{"formula": "cubic Ca2Pt2O7", "sg": "Fd-3m, no. 227", "xc": "r²SCAN", "average atomic basin volume of calcium from Bader analysis [Å^3]": 11.3, "average atomic basin volume of platinum from Bader analysis [Å^3]": 12.1, "average atomic basin volume of oxygen from Bader analysis [Å^3]": 12.4}
{"formula": "tetragonal Ti4FeGe3", "sg": "I4/mcm, no. 140", "xc": "r²SCAN", "average atomic basin volume of titanium from Bader analysis [Å^3]": 11.3, "average atomic basin volume of iron from Bader analysis [Å^3]": 13.3, "average atomic basin volume of germanium from Bader analysis [Å^3]": 20.9}
{"formula": "monoclinic K2H2Se", "sg": "C2/c, no. 15", "xc": "r²SCAN", "average atomic basin volume of potassium from Bader analysis [Å^3]": 22.9, "average atomic basin volume of hydrogen from Bader analysis [Å^3]": 9.4, "average atomic basin volume of selenium from Bader analysis [Å^3]": 49.5}
{"formula": "tetragonal KPaO2Se", "sg": "P4mm, no. 99", "xc": "r²SCAN", "average atomic basin volume of potassium from Bader analysis [Å^3]": 18.7, "average atomic basin volume of protactinium from Bader analysis [Å^3]": 17.7, "average atomic basin volume of oxygen from Bader analysis [Å^3]": 16.9, "average atomic basin volume of selenium from Bader analysis [Å^3]": 35.7}
{"formula": "orthorhombic CuMnGeS4", "sg": "Imma, no. 74", "xc": "r²SCAN", "average atomic basin volume of copper from Bader analysis [Å^3]": 13.7, "average atomic basin volume of manganese from Bader analysis [Å^3]": 9.8, "average atomic basin volume of germanium from Bader analysis [Å^3]": 11.4, "average atomic basin volume of sulfur from Bader analysis [Å^3]": 22.3}
{"formula": "Fr2NaYbF6", "sg": "Fm-3m", "xc": "r²SCAN", "average atomic basin volume of francium from Bader analysis [Å^3]": 35.6, "average atomic basin volume of sodium from Bader analysis [Å^3]": 8.8, "average atomic basin volume of ytterbium from Bader analysis [Å^3]": 11.9, "average atomic basin volume of fluorine from Bader analysis [Å^3]": 16.1}
{"formula": "tetragonal Pd6AlSn", "sg": "P4/mmm, no. 123", "xc": "r²SCAN", "average atomic basin volume of palladium from Bader analysis [Å^3]": 16.6, "average atomic basin volume of aluminum from Bader analysis [Å^3]": 7.4, "average atomic basin volume of tin from Bader analysis [Å^3]": 15.4}
{"formula": "monoclinic (ClO2)RhF5", "sg": "P21/c, no. 14", "xc": "r²SCAN+rVV10", "average atomic basin volume of rhodium from Bader analysis [Å^3]": 10.5, "average atomic basin volume of chlorine from Bader analysis [Å^3]": 9.9, "average atomic basin volume of oxygen from Bader analysis [Å^3]": 14.9, "average atomic basin volume of fluorine from Bader analysis [Å^3]": 13.3}